ωB97M-V//r²SCAN+rVV10 gives the reaction O-H* + O-Si(SiCl3)Cl2* → (O)2Si(SiCl3)Cl* + HCl (later ligand exchange; following O-H* + Si2Cl6 → O-Si(SiCl3)Cl2* + HCl; the grafted Si is bonded to one O of the surface; SiCl3 = trichlorosilyl) on Si(100)-(2×1), with one OH and one H on each dimer, and every OH on the same side of the row (1.18 nm² cell) (remark: r2SCAN+rVV10 missed its lab check on barriers; may be largely strain) an Ea, largest rise from a local minimum to a saddle point of 1.06 eV and an Ea,rev (largest minimum-to-saddle rise) of 0.39 eV.

rev-vdW-DF2//r²SCAN+rVV10 predicts that the reaction Ge-H* + ZrCl4 → Ge-Cl* + ZrHCl3 (ligand's swap with surface hydrogen) on H-terminated Ge(100)-(2×1) with one H per dimer atom (A = 1.28 nm² per surface cell) (remark: not checked against measurements) has a barrier height referenced to the adsorbed state of 1.10 eV, a saddle-point energy relative to the separated reactants of 0.61 eV, a reverse barrier from the adsorbed products of 0.08 eV and an overall activation energy, largest rise from any state to a later one, with desorption included of 1.76 eV.

HSE06-D3(BJ)//r²SCAN+rVV10 predicts that the etch step (*O)3Si(OH) + H2O(g) → (*O)2Si(OH)2 + *OH (H2O breaking the Si-O back bond) on α-quartz SiO2(10-10) with 7.6 vicinal silanols per nm² (1.31 nm² cell) (remark: r2SCAN+rVV10 missed its lab check on barriers) has an E_act (adsorbed reactants → TS) of 2.13 eV, a relative TS energy (separated reactants = 0) of 1.50 eV and a ΔE‡_rev of 1.35 eV.

HSE06-D3(BJ)//r²SCAN+rVV10 gives the etch step (*N)2(*NH)Si(OH) + H2O(g) → (*N)(*NH)Si(OH)2 + *NH (H2O breaking the Si-N back bond (to *N), with a neighbouring group of the surface as the proton's relay) on amorphous Si₃N₄ surface terminated with 4.3 NH₂ and 4.3 NH per nm² (Si site with initial bond lengths Si-O 1.64 Å and Si-N 1.71, 1.79, 1.86 Å, breaking the 1.86 Å bond, 1.16 nm² cell) (remark: r2SCAN+rVV10 missed its lab check on barriers; a higher saddle may lie on the way; a lower path may exist; its edge-sharing tetrahedra may be unusually reactive; one patch of a glass that a learned potential made; one site of one small amorphous model; the surface is metastable, as it has a lower form) an E_act (adsorbed reactants → TS) of 1.73 eV, a relative TS energy (separated reactants = 0) of 1.05 eV and a ΔE‡_rev of 2.90 eV.

HSE06-D3(BJ)//r²SCAN+rVV10 gives the etch step Cl2(g) → Cl (on the site's neighbour Ge) + Cl (on the site's own Si), with the surface's Si-Ge parted (the first reaction of Cl2 near the Si-Si back bond of (*Ge)(*GeH)(*Si)SiH) on H-terminated Si₀.₅Ge₀.₅(100)-(2×1) with one H per dimer atom (at a site with one Si that starts bonded to H at 1.49, Si at 2.36, Ge at 2.40 and Ge at 2.45 Å, 1.22 nm² cell) (remark: r2SCAN+rVV10 missed its lab check on barriers; another bond may react more easily; one random arrangement of the alloy) an E_act (adsorbed reactants → TS) of 0.53 eV, a relative TS energy (separated reactants = 0) of 0.27 eV, a ΔE‡_rev of 3.51 eV and an effective activation energy Ea,eff (greatest rise from any state to any later state) of 0.53 eV.

r²SCAN+rVV10 predicts that the reaction H(g) + H* → H2(g) (abstraction by a radical) at a surface Sn atom next to Ge on H-covered Ge(001)-2×1 (A = 2.56 nm² per surface cell) (remark: this method missed its lab check on barriers; no saddle was found) has an Ea from the start of the path of 0.00 eV.

rev-vdW-DF2//r²SCAN+rVV10 predicts that the reaction O-H* + Zr(NEt2)4 → O-Zr(NEt2)3* + HNEt2 (first ligand exchange) on monoclinic ZrO₂(1̄11) hydroxylated to 4.5 bridging OH/nm² (in-plane supercell area of 1.33 nm²) (remark: r2SCAN+rVV10 missed its lab check on barriers; a barrierless path may exist) has an E_act (adsorbed reactants → TS) of 0.18 eV, a relative energy of the TS (separated reactants = 0) of -1.50 eV and a reverse barrier from the adsorbed products of 0.83 eV.

r²SCAN+rVV10 predicts that the ligand transfer F* + Ga(NMe2)3 → NMe2* + GaF(NMe2)2, which hands NMe2 to a top Al atom (originally bonded to 2 O and 2 F) on amorphous Al2O3 with 7.2 F per nm² (1.11 nm² cell) (remark: this method missed its lab check on barriers; a higher saddle may lie on the way; one patch of a glass that a learned potential made; the surface is metastable, as it has a lower form) has an E(TS) − E(adsorbed state) of 1.09 eV, a transition-state energy vs. reactants at infinite separation of -1.08 eV, a reverse barrier from the adsorbed products of 0.17 eV and an overall energy barrier, desorption included (largest energy rise from any state to any later state) of 2.44 eV.

RPBE//r²SCAN+rVV10 predicts that the ligand transfer F* + AlCl(CH3)2 → Cl* + AlF(CH3)2, which hands Cl to a top In atom (originally bonded to 3 O and 3 F) on fluorinated bixbyite In2O3(111), with 3.4 F per nm² (1.78 nm² cell) (remark: r2SCAN+rVV10 missed its lab check on barriers; a higher saddle may lie on the way; a lower path may exist; the reagent may bind far more strongly at the surface's O; the saddle may be that of another motion) has an E(TS) − E(adsorbed state) of 1.29 eV.